## La3Rh4Ge4 (Immm), r2SCAN structure, axes a < b < c
r2SCAN+SOC results
(ρ₀λ)_a, constant mean free path: 16.7 ×10⁻¹⁶ Ω m²
b-axis ρ₀λ figure of merit in the constant-mean-free-path approximation: 20.8 ×10⁻¹⁶ Ω m²
product of bulk resistivity and electron mean free path for current along c, with constant mean free path: 52.0 ×10⁻¹⁶ Ω m²
resistivity-mean free path product ρλ in the constant-λ approximation (from the orientationally averaged conductivity): 23.6 ×10⁻¹⁶ Ω m²

## bare Au(111) surface, ordered monolayer of the amine C8H19N (R-NH2 → RNH2*, R = octyl)
BEEF-vdW on rev-vdW-DF2 geometries results
remark: not checked against measurements; without the herringbone reconstruction; a small difference, which magnifies errors; at one density or more, not every molecule is bonded to the surface
ΔE per added molecule (3.92 → 4.58 molecules/nm², ΔE < 0 favorable): -1.1 eV
ΔE per added molecule (4.58 → 5.49 molecules/nm², ΔE < 0 favorable): -0.5 eV

## subsurface B interstitial at the Ru(10-15) stepped surface, 1.0 B atoms/nm², most stable site 2.15 to 4.3 Å deep
rev-vdW-DF2 results
vibrational wavenumber of B in the frozen host (lowest of its three modes): 637 cm⁻¹
second lowest of the three B normal-mode frequencies in a rigid host: 690 cm⁻¹
vibrational wavenumber of B in the frozen host (highest of its three modes): 695 cm⁻¹

## amorphous In-Ga-Zn-O (In:Ga:Zn = 4:1:1), O atom (of a hydroxyl; neighbours In at 2.09 Å (which has 5 O), In at 2.28 Å (6 O), In at 2.41 Å (6 O); H at 0.972 Å; 0.97 Å from the defect) at interstitial H (charge +1; as a hydroxyl; nearest metals In at 2.5 Å, In at 2.5 Å, In at 2.8 Å, In at 3.0 Å and In at 3.3 Å), 1 eV broadening, energy scale calibrated to ZnO's measured peak
r2SCAN with half a core hole results
remark: such values missed their lab check; a learned potential made the glass
O K-edge absorption onset at a cross section of 0.25 Mb: 533.30 eV
absorption-weighted mean photon energy ⟨E⟩ at the O K edge from 528 to 548 eV: 539.90 eV
1st peak energy in O K-XANES (of 2 peaks): 536.4 eV
O K-edge NEXAFS peak energy (2nd peak out of 2): 540.4 eV

## α-cristobalite SiO2(101) surface with 4.9 single silanol groups per nm², loss peak (mostly the antisymmetric C-H stretch of CH3 bonded to Si) in the infrared difference spectrum (after less before, reacting groups only, field normal to the surface, 20 cm-1 line width) of the step O-SiMe3* + AlCl3 → O-AlCl2* + SiMe3Cl (earlier: SiMe3(NMe2) binds at O-H and loses NMe2 as HNMe2), 1.6 nm² cell
r2SCAN+rVV10 results
remark: such values missed their lab check in r2SCAN+rVV10; the product may have lower forms
harmonic vibrational wavenumber ν̃: 3097 cm⁻¹

## m-HfO2, Ba_Hf-H_i associate, charge -1, atom: O with 1 H at 0.98 Å, 2 Hf at 2.16 to 2.20 Å, 1 O at 2.56 Å and 1 Ba at 2.61 Å, 1.0 Å from the defect
HSE06 ΔSCF on r2SCAN geometries results
remark: such values missed their lab check
O 1s core-level shift relative to the same site in the perfect crystal: 1.57 eV
O 1s core-level shift with respect to the site-averaged pristine bulk value: 1.32 eV

## reaction Ir(C2H4)2(Cp)* → Ir(C2H4)2* + (Cp)* on Ir(111) precovered with 1.2 (Cp) per nm², 1.61 nm² cell
rev-vdW-DF2 results
remark: this method missed its lab check on clean surfaces' barriers; any barrier to entering the layer is left out; DFT didn't follow the whole path
energy of the activated complex relative to the reactant in the gas phase: 0.12 eV

## reaction AlH2(N(CH3)3)* → AlH(N(CH3)3)* + H* on Al-terminated D023-ZrAl3(110)
RPBE//rev-vdW-DF2 results
remark: this method puts whole depositions too far uphill
reaction energy for separately adsorbed reactants and products: 0.14 eV

## solid Li4(C4F9O)4 (C4F9O has SMILES [O-]C(C(F)(F)F)(C(F)(F)F)C(F)(F)F), molecular crystal, space group P21/c, 4 formula units per primitive cell
rev-vdW-DF2 results
calculated density: 2.175 g/cm3
cell edge length parallel to the unique axis: 11.075 Å

## Ga-Zn-O in the amorphous phase (Ga:Zn at. ratio 5:1), O atom (bonded to 3 Ga at 1.80 to 1.92 Å), defect-free, quenched sample 3
r2SCAN with semicore states results
remark: such values missed their lab check; a learned potential made the glass
C_Q (e²qQ/h) of ¹⁷O: 5.44 MHz

## amorphous In-Ga-Zn oxide (In:Ga:Zn = 2:3:1), O atom (bonded to 2 In and 1 Ga at 1.84 to 2.15 Å), defect-free, quenched sample 7
r2SCAN with semicore states results
remark: such values missed their lab check; a learned potential made the glass
C_Q (e²qQ/h) of ¹⁷O: 5.03 MHz

## wurtzite GaN co-doped with Mg (6.25% of cation sites) and Mo (2.08% of cation sites), stress-free, one quasi-random Ga44Mg3MoN48 cell
HSE06 on r2SCAN+rVV10 geometries results
remark: this method missed its lab check
calculated bandgap (counting any defect levels): 2.02 eV